{"compound": "Ti3HfC2N2", "space_group": "I4/mmm", "method": "vdW-DF", "heat of formation [eV atom⁻¹]": -1.5}